Calculated properties

1. M'-LuTaO4 (P2/c, #13), (010) face: r2SCAN CBM depth below vacuum (semi-local functional) 3.44 eV, ionisation energy I at the semilocal level 8.07 eV